Computed values

Compound	Case	Functional	Remark	Result
uncovered (0001) face of titanium	surface Ti atom (bonded to 10 Ti, and to C, O and Co of the adsorbate; 0.3 Å below the adsorbate-free surface's top heavy atom) beside the adsorbed product of the step CoCp(CO)2 → Co(C5H5)(CO)* + CO*, adsorption density 0.84 nm⁻²	PBEsol ΔSCF on r2SCAN+rVV10 geometries	its lab check passed, but had no case like this; the product may have lower forms	core-level Ti 2p3/2 binding energy (from the Fermi level, calibrated to one measured line) 453.57 eV; core-level Ti 2p3/2 binding-energy shift (relative to the substrate's own line) -0.17 eV
clean (110) face of TiO2 in the rutile structure	surface Ti atom (bonded to 5 O, and to F of the adsorbate; 1.2 Å below the adsorbate-free surface's top heavy atom; one of 2 alike) beside reacted MoF6 (split into F4MoO (with O from the slab, on O and Ti) and 2 × F (on Ti)), adsorption density 0.87 nm⁻²	HSE06 ΔSCF on r2SCAN+rVV10 geometries	its lab check passed, but had no case like this; its calibration, in a metal, may not carry over; other products may be lower; less sure for a transition metal in a compound	core-level Ti 2p3/2 binding energy (from the vacuum level of the adsorbate-free surface, calibrated to one measured line) 464.00 eV
uncovered (110) face of molybdenum	Ti atom (in Br4Ti; bonded to 4 Br, and to 4 Mo of the surface) of reacted TiBr4 (split into Br2Ti (on Mo) and 2 × Br (on Mo)), adsorption density 0.89 nm⁻²	r2SCAN ΔSCF on r2SCAN+rVV10 geometries	its lab check passed, but had no case like this; its calibration, in a metal, may not carry over; other products may be lower; less sure for a transition metal in a compound	core-level Ti 2p3/2 binding energy (from the Fermi level, calibrated to one measured line) 454.20 eV
amorphous Al2O3 with 7.2 OH per nm²	Ti atom (in Cl3Ti; bonded to 3 Cl, and to O of the surface) of the adsorbed product of the step O-H* + TiCl4 → O-TiCl3* + HCl, coverage 0.90 per nm²	PBEsol ΔSCF on r2SCAN+rVV10 geometries	its lab check passed, but had no case like this; one small patch, and a learned potential made the glass; the surface is metastable, as it has a lower form; its calibration, in a metal, may not carry over; the product may have lower forms; less sure, as electrons probably drifted into a level that the hole pulls down; less sure for a transition metal in a compound	core-level Ti 2p3/2 binding energy (from the vacuum level of the adsorbate-free surface, calibrated to one measured line) 462.45 eV
bare (111) slab of bixbyite-phase In2O3	Ti atom (in Cl3Ti; bonded to 3 Cl, and to 3 O of the surface) of reacted TiCl4 (split into Cl3Ti (on In and O) and Cl (on In)), adsorption density 0.56 nm⁻²	r2SCAN ΔSCF on r2SCAN+rVV10 geometries	its lab check passed, but had no case like this; its calibration, in a metal, may not carry over; other products may be lower; less sure, as electrons probably drifted into a level that the hole pulls down; less sure for a transition metal in a compound	core-level Ti 2p3/2 binding energy (from the vacuum level of the adsorbate-free surface, calibrated to one measured line) 463.01 eV
clean (001) face of TiSi2 in the C54 structure	surface Ti atom (bonded to 8 Si, and to Cl of the adsorbate; 0.1 Å above the adsorbate-free surface's top heavy atom; one of 2 alike) beside reacted MoCl5 (split into Cl3Mo (on Si and Ti) and 2 × Cl (on Ti)), adsorption density 0.64 nm⁻²	PBEsol ΔSCF on r2SCAN+rVV10 geometries	its lab check passed, but had no case like this; the thin slab distorts; the surface is metastable, as it has a lower form; may be in another magnetic state; its calibration, in a metal, may not carry over; other products may be lower	core-level Ti 2p3/2 binding energy (from the Fermi level, calibrated to one measured line) 454.15 eV